Simulation summary

| crystal | symmetry | case | method | remark | result |
|---|---|---|---|---|---|
| cubic AlOs | Pm3̄m, No. 221 | free-standing [100] nanowire (d = 0.48 nm), Al₂Os₂ per period, 4 atoms in total | PBEsol on rescaled r²SCAN geometries | this method missed its lab check on elements' work functions | work function 4.23 eV |
| NH₂NH adsorbed on a (110) molybdenum surface already carrying 2.3 acetylacetonate groups per square nanometer | - | 1.75 nm² cell, acac: acetylacetonate | optB88-vdW//rev-vdW-DF2 | the same calculation in rev-vdW-DF2 missed its lab check on clean surfaces; the layer has a lower arrangement that the search missed; the clean surface's cell may differ in width | change in adsorption energy from the clean surface (positive if weaker) 0.50 eV |
| perovskite cell of 8 SrZrO₃ units with 2 of its zirconium atoms replaced by tin | - | 1 SQS cell, unstressed, sp. gr. P21/m, a_pc ≤ b_pc ≤ c_pc | DFT-PBEsol | not checked against measurements | lattice constant a 4.075 Å; lattice constant b 4.079 Å; lattice constant c 4.081 Å; volume per formula unit 67.82 Å³; mean bond angle at the anions that join octahedra 155.7 degrees; largest deviation of a cell angle from 90° 0.4 degrees |
| amorphous oxide of Ga and Zn in the atomic ratio 1:1 | - | O atom (of a hydroxyl; neighbours Zn at 1.96 Å (which has 4 O), Zn at 2.04 Å (4 O), Zn at 2.12 Å (4 O); H at 0.979 Å; 0.98 Å from the defect) at interstitial H (charge +1; as a hydroxyl; nearest metals Zn at 2.4 Å, Zn at 2.4 Å, Zn at 2.6 Å, Ga at 2.7 Å and Zn at 2.7 Å) | LAK ΔSCF on r²SCAN geometries | a learned potential made the glass; includes a lasting rearrangement of the glass; without the cell's charged background, about 0.2 eV higher per unit of positive charge | core-level O 1s binding-energy shift (relative to its element's mean in the defect-free film) 1.64 eV |
| hafnon (HfO₄Si) | - | silicon-boron pair (SiHf–BSi), charge 0, spin 1/2, about C1 symmetry, nucleus: O with 1 Si at 1.59 Å and 1 Hf at 2.00 Å, 2.12 Å from the atom with the most spin | DFT-HSE06 | a lower, rearranged state exists | isotropic ¹⁷O hyperfine coupling a -80.5 MHz; axial ¹⁷O hyperfine coupling b (A∥ = a + 2b) -41.2 MHz; quadrupole coupling eQVzz/h of ¹⁷O 3.76 MHz; field-gradient asymmetry η 0.72; net spin on the atom (in its Voronoi cell) 0.239 electrons; net s spin on the atom (in its PAW sphere) 0.011 electrons |
| one Hf atom on a free-standing 1H-MoTe₂ sheet with an O impurity on one Te site of the upper surface | - | - | HSE06+rVV10 on r²SCAN+rVV10 geometries | the same calculation in r2SCAN+rVV10 missed its lab check; the top is a crossing of two electronic states; the atom pulls one of the sheet's from its place | energy relative to the free atom (at the transition state for passing through) -2.18 eV; energy relative to an adatom on the pristine sheet (at the transition state for passing through) 0.03 eV |
| gas-phase proton-transfer reaction Sn(CH₃)₄ + PH₃ → Sn(CH₃)₃(PH₂) + CH₄ | - | - | ωB97X-D3(BJ) | - | Sn-P distance (new bond in the first product) 2.49 Å; Sn-P Mayer bond order (new bond in the first product) 0.96; Hirshfeld charge on the Sn in the first product 0.46 e; H-C distance (new bond in the second product) 1.10 Å; H-C Mayer bond order (new bond in the second product) 1.00 |
| (101)-oriented alpha-cristobalite SiO₂ with 4.9 Q3 Si-OH surface sites per nm² | - | band of the O-H stretch of weakly hydrogen-bonded OH bonded to Si (the 3rd highest in wavenumber of 3 such; one mode per cell) at the reacting site after the step Hf-O-H* + HfCl4 → Hf-O-HfCl3* + HCl (earlier: HfCl4 binds at O-H and loses Cl as HCl, then H2O replaces the grafted group's Cl with OH, releasing HCl (three times)), cell area 1.6 nm² | r²SCAN+rVV10 | the product may have lower forms | mean length of the stretching bonds 0.970 Å; Cartesian force constant between the bond's two atoms (along the bond) 45.3 eV/Å²; hydrogen-bond length from H to Cl 2.39 Å |
| reaction Ti(N(CH3)2)2Cl2* → Ti(CH3NCH2)(N(CH3)2)Cl2* + H* on Al-terminated Al3Ti(110) precovered with 17.1 H per nm² | - | surface cell area 1.4 nm² | RPBE//rev-vdW-DF2 | the barrier may be far too high, as the path may not begin at the reactant's lowest pose; the layer rearranges into a higher form than its reference, and a lower one may exist; the search may have missed a lower arrangement of the layer; the barrier may be too low, as DFT didn't follow the whole path | energy of the transition state relative to the gas-phase reactant 1.88 eV; energy of the transition state less that on the clean surface, both relative to the gas 0.34 eV |
| hydrolysis of the Si–O bond in the SiO₂ cluster model Si(OH)₂F-OSi(OH)₃ by H2O in aqueous solution | - | 1 further explicit water, in pure water, an alternative to the lowest path found, associative path | r²SCAN-D4/SMD//B3LYP-D4 | this method missed its lab check | Gibbs energy barrier at 25 °C (largest rise from the reactants or any minimum reached first) 72.5 kJ/mol |
| the gas-phase protolysis Ga(CH3)I2 + HI → GaI3 + CH4 | - | - | ωB97X-D3(BJ) | - | reaction entropy at 298 K and 1 bar -30.8 J/(mol K); zero-point contribution to the reaction enthalpy 10.8 kJ/mol |
| oxygen interstitial (O_i) in amorphous In-Ga oxide with In:Ga = 3:1 | - | site in which it sits as a peroxide ion with charge 0, one O having In neighbours at 2.11, 2.13 Å and the other In at 2.12 Å plus Ga at 2.14 Å, Fermi level at E_CBM, μ_O = ½E_tot(O₂) | DFT-r2SCAN | a learned potential made the glass; not checked against measurements, and a related check on crystals missed; a single hole may be bound too weakly; one site in one model; includes a lasting rearrangement of the glass | formation energy (charge -1) 0.36 eV |
| hexagonal NTa | P6̄2m, No. 189 | mode I cleavage on (112̄0), ε phase | DFT-r2SCAN | this method missed its lab check; may depend on the slab's thickness; r2SCAN probably overstates the clean faces' magnetism; the clean faces are a reconstruction, which may need heat to form; leaves out plastic flow and lattice trapping | Griffith mode-I fracture toughness (lowest over the crack front's directions) 1.54 MPa m^0.5; Griffith mode-I fracture toughness (highest over the crack front's directions) 1.62 MPa m^0.5 |
| 4H-SiC/SiO₂ heterostructure formed on the polar faces (model no. 4) | - | C atom (bonded to 1 N at 1.43 Å and 3 C at 1.64 to 1.69 Å; bonded to the added N; 0.9 Å into the 4H-SiC from the interface at the Si face (0001) of 4H-SiC) at a regular C-C bond with added NH (charge 0; 0.1 Å into the 4H-SiC from the interface at the Si face (0001) of 4H-SiC) in a stack | r²SCAN ΔSCF on HSE06 geometries | atoms' shifts narrowly missed their lab check; one small model of the interface; a bond of the stack has broken; the named bond stays whole, and another breaks | core-level C 1s binding-energy shift (relative to the same atom without the defect) 0.86 eV |
| ferroelectric orthorhombic (Pca2_1) Hf₀.₅Zr₀.₅O₂(111) sandwiched between short-circuited Rh(111) electrodes | - | 6 cation planes thick, ordered alloy, fcc Rh strained to fit the film, abrupt single-domain model, polarization counted from cubic fluorite, with 1/2 O added and 1/2 H added for each outermost cation at its top interface, polarized away from the top interface | LDA on r²SCAN+rVV10 geometries | the same calculation in HSE06 missed its lab check | electron barrier (interface that the polarization points away from) 1.96 eV; electron barrier (interface that the polarization points toward) 1.88 eV; hole barrier (interface that the polarization points away from) 2.03 eV; hole barrier (interface that the polarization points toward) 2.11 eV |
| product complex for the gas-phase ligand-exchange reaction WCl₅ + GeH₄ → WHCl₄ + GeH₃Cl | - | spin multiplicity 2 | ωB97X-D3(BJ) | - | entropy at 298 K and 1 bar relative to the separated reactants -126.4 J/(mol K); total Hirshfeld charge on the first reactant's atoms -0.19 e; net spin population on the first reactant's atoms 1.01 |